DFT results

* tetragonal Cu3Si (I4/mmm, tetragonal): HSE06 hybrid DFT density of states N(E) averaged over approximately E_F ± 0.2 eV 0.185 states/eV per atom, average v_F 11.14 10⁵ m/s
* tetragonal Mg4RhNi (I422, tetragonal): HSE12s (remark: doubtful) density of states N(E) averaged over approximately E_F ± 0.2 eV 0.354 states/eV per atom
* tetragonal Sc2RuMg (P4/mmm, tetragonal), pressure: 1.5 GPa: MS-B86bl density of states N(E) averaged over approximately E_F ± 0.2 eV 0.494 states/eV per atom, average v_F 3.576 10⁵ m/s
* Nb2CrMn (Fm-3m), on the lattice of Nb2CrRu: r2SCAN meta-GGA density of states N(E) averaged over approximately E_F ± 0.2 eV 0.554 states/eV per atom, spin polarisation in the vicinity of the Fermi level -63.17 %, largest atomic spin magnetic moment 1.057 Bohr magnetons
* orthorhombic Ir2PdMg3 (Cmmm, orthorhombic): r²SCAN+rVV10 density of states N(E) averaged over approximately E_F ± 0.2 eV 0.374 states/eV per atom
* orthorhombic Mo2Pd5Ir (Amm2, orthorhombic): MS-B86bl density of states N(E) averaged over approximately E_F ± 0.2 eV 0.718 states/eV per atom
* orthorhombic LaNiAl2 (Cmcm, orthorhombic): HISS density of states N(E) averaged over approximately E_F ± 0.2 eV 0.389 states/eV per atom
* Pt3Cd (Pm-3m), +0.8% biaxial strain in the (001) plane: DFT (PBEsol) density of states N(E) averaged over approximately E_F ± 0.2 eV 0.903 states/eV per atom, average v_F 4.374 10⁵ m/s, E(ε) − E(0) 1.194 meV atom⁻¹, direction-averaged in-plane stress σ_ip (positive for tension) 1.454 GPa
* tetragonal MoTa2NbC4 (P4/mmm, tetragonal): DFT (PBEsol) density of states N(E) averaged over approximately E_F ± 0.2 eV 0.377 states/eV per atom, shear modulus (VRH average) 211.3 GPa, E_Hill 525.3 GPa, elastic modulus C11 609.3 GPa, elastic modulus C12 265.1 GPa, elastic modulus C13 144.3 GPa
* rhombohedral HfTiCN (R3m, rhombohedral), pressure: 7.5 GPa: DFT-LDA density of states N(E) averaged over approximately E_F ± 0.2 eV 0.284 states/eV per atom, average v_F 6.966 10⁵ m/s
* Ag4SrAs2 (R-3m): r²SCAN+SOC density of states N(E) averaged over approximately E_F ± 0.2 eV 0.081 states/eV per atom
* rhombohedral Ta2CoNi3 (R-3m, rhombohedral): vdW-DF-C09 density of states N(E) averaged over approximately E_F ± 0.2 eV 1.236 states/eV per atom
* tetragonal TiVPd2Si4 (P4/mmm, tetragonal): LAK density of states N(E) averaged over approximately E_F ± 0.2 eV 0.560 states/eV per atom
* Zr3S4Te2 (P3m1): rVV10 density of states N(E) averaged over approximately E_F ± 0.2 eV 0.285 states/eV per atom
* cubic Ta3Ru (Fm-3m, cubic), with the lattice vectors of Ta3Nb: AM05+SOC density of states N(E) averaged over approximately E_F ± 0.2 eV 0.612 states/eV per atom, average v_F 4.724 10⁵ m/s
* hexagonal Hf4AgGaN2 (P-6m2, hexagonal): HSE06 hybrid DFT density of states N(E) averaged over approximately E_F ± 0.2 eV 0.314 states/eV per atom
* tetragonal CaFe2Al3 (P4/mmm, tetragonal), with the lattice vectors of CaRu2Al3: TM density of states N(E) averaged over approximately E_F ± 0.2 eV 0.588 states/eV per atom, spin polarisation in the vicinity of the Fermi level -14.77 %, largest atomic spin magnetic moment 1.861 Bohr magnetons
* MnFe2Al3 (P4/mmm), at 8 GPa: r2SCAN meta-GGA density of states N(E) averaged over approximately E_F ± 0.2 eV 0.789 states/eV per atom, spin polarisation in the vicinity of the Fermi level -67.17 %, largest atomic spin magnetic moment 2.690 Bohr magnetons
* monoclinic Ni4InSb (C2/m, monoclinic), with the lattice vectors of Ni4AgSb: HSE06 hybrid DFT (remark: doubtful: the k-mesh, or the interpolation on it, may be too coarse) density of states N(E) averaged over approximately E_F ± 0.2 eV 0.390 states/eV per atom
* tetragonal Co2CrSe4 (P-42m, tetragonal): rVV10+SOC density of states N(E) averaged over approximately E_F ± 0.2 eV 0.793 states/eV per atom, largest atomic spin magnetic moment 0.867 Bohr magnetons, largest orbital moment magnitude on any atom 0.050 Bohr magnetons
* Zn2Ge2Bi3As (C2): HSEsol+SOC density of states N(E) averaged over approximately E_F ± 0.2 eV 0.048 states/eV per atom
* Lu4PAsBiSb (P2/m): HSE06 hybrid DFT density of states N(E) averaged over approximately E_F ± 0.2 eV 0.096 states/eV per atom, shear modulus (VRH average) 50.28 GPa, E_Hill 123.0 GPa, Poisson's ratio (Hill) 0.223, aggregate compressional wave velocity V_P 3.898 km s⁻¹, polycrystalline transverse sound velocity 2.328 km s⁻¹
* orthorhombic Ru2RhAl3 (Cmmm, orthorhombic), with the lattice vectors of Ru2NiAl3: r2SCAN meta-GGA density of states N(E) averaged over approximately E_F ± 0.2 eV 0.556 states/eV per atom
* TaSi3Ge4 (R3m): mBEEF density of states N(E) averaged over approximately E_F ± 0.2 eV 0.531 states/eV per atom